formula, symmetry, case, theory, remark, result
"amorphous multicomponent oxide with In, Ga and Zn cations in a mole ratio of 1:2:1", -, "Ga atom (bonded to 4 O; 3.06 Å from the defect) (the higher in coupling of 2 such) at interstitial H (charge +1; as a hydroxyl; nearest metals Ga at 2.4 Å, Ga at 2.4 Å, Zn at 2.4 Å, Ga at 2.7 Å and Zn at 2.8 Å)", HSE06 on r2SCAN geometries, such values missed their lab check; a learned potential made the glass, NQCC C_Q for Ga-71 23.6 MHz
an O vacancy near the interface of amorphous Al2O3 on amorphous InGaZnO4, -, "1.6 Å into the amorphous InGaZnO4 from interface 2, at a site bonded to 2 In + 2 Zn, Fermi level at the VBM of amorphous InGaZnO4, against O2 molecules", r2SCAN meta-GGA, one site in one model; not checked against measurements, formation energy of the 0 charge state 3.81 eV
"amorphous multicomponent oxide with In, Ga and Zn cations in a mole ratio of 10:1:1", -, "Zn atom (bonded to 4 O; 3.20 Å from the defect) at an O vacancy holding one H (charge +1; as H on metal; the missing O was bonded to 3 In; nearest metals In at 2.1 Å, In at 2.3 Å, In at 2.4 Å, In at 2.9 Å and Zn at 3.2 Å)", r2SCAN meta-GGA, "not checked against measurements; a learned potential made the glass; without the cell's charged background, about 0.2 eV higher per unit of positive charge; with the core hole its sign may differ", "initial-state zinc 1s core-electron binding energy minus its mean value in the film without defects 0.21 eV; ΔEB(Zn 1s, initial state) with respect to the same site in the defect-free cell -0.05 eV"
substitutional Sn on the Ru site at the Σ5(310)[001] symmetric tilt grain boundary of CsCl-type RuAl, -, solute coverage of 1.18 nm⁻², r2SCAN meta-GGA, -, "min. Sn-Al interatomic distance, d_min 2.54 Å; min. Sn-Ru interatomic distance, d_min 2.58 Å; Bader charge on the tin solute -0.03 e; increase in normal expansion over the pure, solute-free grain boundary 0.09 Å"
amorphous HfO2 with 6.7 OH per nm², -, "(cyclopentadienyl)tris(dimethylamido)hafnium adsorbed on a full inhibitor layer of 3-hexyne (bound by hexyne + H* → C6H11*; 2.5 per nm²), 1.19 nm² cell", transition-state theory on r2SCAN+rVV10, not checked against measurements; one patch of a glass that a learned potential made; with estimated vibrations, Arrhenius activation energy of molecular desorption at 250 °C 0.66 eV; log10 of the prefactor of molecular desorption in s⁻¹ at 250 °C 19.1; log10 of the first-order rate constant for molecular desorption in s⁻¹ at 150 °C 11.3; log10 of the first-order rate constant for molecular desorption in s⁻¹ at 250 °C 12.8
gallium arsenide (GaAs), No. 216, "C substituting for As at the (110) antiphase boundary, with an in-plane translation away from the ideal structure, q = -1", r2SCAN (VASP), -, "net atomic charge of C from Bader analysis, site nearest the fault plane -1.1 e; closest carbon–arsenic contact at the position nearest the plane of the fault 2.047 Å; C off-site displacement (site nearest the fault plane) 0.06 Å; Bader charge of C far from the fault -1.3 e; distance from C to its nearest Ga neighbor in the bulk-like region far from the fault 2.050 Å; off-site shift Δr(C) at a site remote from the fault 0.01 Å"
gas-phase reaction Al(hfac)I2 → Al(hfac)I + I, -, hfac: hexafluoroacetylacetonate, a collision-limit estimate on ωB97M-V//PBE0-D3(BJ) with Lindemann falloff, not checked against measurements, "log₁₀ kub (s⁻¹), upper bound at T = 300 °C and p(N2) = 100 Pa -7.8"
reaction cyclo[C(CH2CH3)(O)CHCHCHCHCH]* → PhEt* + O* on Mo(110), -, PhEt: ethylbenzene, RPBE//rev-vdW-DF2, -, Ea from the adsorbed reactant 0.21 eV
a-InGaZnO4 model prepared by cooling at 270 K/ps, -, "O atom (neighbours Zn at 1.92 Å (which has 4 O), Zn at 2.03 Å (4 O), In at 2.09 Å (6 O), In at 2.28 Å (6 O); 1.77 Å from the defect) at an O vacancy (charge +2; the missing O was bonded to 1 In, 1 Ga and 2 Zn; nearest metals Zn at 1.6 Å, In at 2.3 Å, Zn at 2.3 Å, Ga at 2.7 Å and In at 3.4 Å)", LAK ΔSCF on r2SCAN geometries, "not checked against measurements; a learned potential made the glass; without the cell's charged background, about 0.2 eV higher per unit of positive charge", O 1s XPS binding energy shift vs. the mean over O atoms in the defect-free film 0.33 eV
CuAu-I ordered In0.5Ga0.5As, -, "gallium antisite on the arsenic site (GaAs), total magnetic moment 0 μB for q = 0 and 1 μB for q = -1", DD-r2SCAN + one-dimensional multiphonon theory with HSE06 coupling, "from an extrapolated curve; other routes probably dominate; such values missed their lab check badly, and real capture can be far faster", hole capture cross section by direct multiphonon emission at room temperature for the defect in charge state -1 1.6e-16 cm²
Si, -, "tantalum in an interstitial position (Ta_{i}), charge 0, spin 1/2, about C3v symmetry, nucleus: Si with 4 Si at 2.36 Å, 5.93 Å from the atom with the most spin, mean of 3 alike", HSE06 hybrid DFT, sensitive to the k-mesh, spin density integrated over the atom's Voronoi cell 0.006 electrons; atomic s spin population ρs (PAW sphere) 0.001 electrons; net p-electron spin within the atom's projector augmented-wave sphere 0.002 electrons
wurtzite GaN containing 8.33 at.% boron relative to total cations, -, "(0001) film, +1% epitaxial strain, one Ga44B4N48 SQS supercell, single-domain state", r2SCAN meta-GGA, not checked against measurements, C11 361 GPa; C12 120 GPa; C13 96 GPa; C33 394 GPa; C44 106 GPa
near-interface Si dangling-bond defect backed by one N and two C at nitrided SiO2 on 4H-SiC(11-20), -, "0.6 Å into the 4H-SiC from interface 1, total charge 0, reaction: Si-F + H2O → Si-OH + HF", HSE06 hybrid DFT, one path at one site in one model; an end point may not be fully relaxed; not checked against measurements, energy of the final configuration relative to an isolated uncharged passivated centre and one H2O molecule in vacuum 1.34 eV
gas-phase addition reaction of CrO2Cl2 with HCl giving CrO(OH)Cl3, -, -, ωB97M-V//ωB97X-D3(BJ), not checked against measurements, ΔH_rxn at 298 K 93.0 kJ mol⁻¹; Gibbs free energy of the products relative to the reactants at 100 °C and 1 bar 143.0 kJ mol⁻¹; Gibbs free energy of the products relative to the reactants at 200 °C and 1 bar 156.6 kJ mol⁻¹; Gibbs free energy of the products relative to the reactants at 300 °C and 1 bar 170.1 kJ mol⁻¹; Gibbs free energy of the products relative to the reactants at 400 °C and 1 bar 183.4 kJ mol⁻¹
Mg-doped Σ13 (320)[001] symmetric tilt grain boundary in fcc Cu, -, Γ = 1/0.69 atoms/nm², r2SCAN meta-GGA, this method missed its lab check, solute segregation energy to the lowest-energy site from a substitutional site in bulk Cu (negative if bound) -0.72 eV
the gas-phase insertion SiH(CH3)3 + SiHCl → CH3Si(CH3)2SiH2Cl, -, -, transition-state theory with Eckart tunneling on CCSD(T)//ωB97X-D3(BJ), "the same calculation in ωB97M-V missed its lab check on rates; overstated, as the saddle lies below the reactants; may be far slower at low pressure", log₁₀[k∞(100 °C)/(cm³ molec⁻¹ s⁻¹)] -13.5; log₁₀[k∞(200 °C)/(cm³ molec⁻¹ s⁻¹)] -13.7; log₁₀[k∞(300 °C)/(cm³ molec⁻¹ s⁻¹)] -13.7; log₁₀[k∞(400 °C)/(cm³ molec⁻¹ s⁻¹)] -13.8
lutetium nickel arsenide (Lu2Ni12As7), No. 174, cell and coordinates from the r²SCAN meta-GGA, HSE06 hybrid DFT, -, average carrier speed at the Fermi level 3.60 ×10⁵ m/s
intermetallic WAl12, No. 204, cell and coordinates from the r²SCAN meta-GGA, DFT (PBEsol), -, average carrier speed at the Fermi level 5.80 ×10⁵ m/s
gaseous Fe(mmp)3, -, mmp: 1-methoxy-2-methyl-2-propoxo, r2SCAN-D4//PBE0-D3(BJ), -, energy of the quartet relative to the sextet 41.0 kJ/mol
the gas-phase reaction [MoBr4]2 → 2 MoBr4, -, -, PBE0-D3(BJ), not checked against measurements; a ground state's spin is unsure, Δ_dissH(298 K) 47.8 kJ mol⁻¹; reaction entropy at 298 K and 1 bar 171 J/(mol K)
"Si0.5Ge0.5(100)-p(2×2) (bare surface, buckled dimers)", -, "reaction SiH4 → SiH3* + H*, 1.22 nm² surface unit cell", HSE06-D3(BJ)//r2SCAN+rVV10, not checked against measurements; one random arrangement of the alloy, "reaction energy to the adsorbed products, relative to the separated reactants -1.95 eV"
the reaction AlHF* → AlH* + F* on Al/Co-terminated CoAl(110), -, -, r2SCAN+rVV10//rev-vdW-DF2, the same calculation in rev-vdW-DF2 missed its lab check; the slab's lower magnetic state isn't used, Ea from the adsorbed reactant 1.65 eV
F solute at the Σ5(210)[001] STGB in fcc Rh, -, Γ = 1/0.81 atoms/nm², DFT (PBEsol), only its sign in r2SCAN was checked against measurements, "solute-induced change in the work of separation per solute atom in the Rice-Wang model, lowest-energy site on either fracture surface (negative = embrittling) -3.07 eV"
decomposition of adsorbed CH3NCH2CHN(CH2)CH3 to adsorbed CH3NCH2CH and adsorbed CH3NCH2 on Ni/Si-terminated NiSi(111), -, -, r2SCAN+rVV10//rev-vdW-DF2, not checked against measurements, reaction energy at infinite separation of the adsorbed species -1.58 eV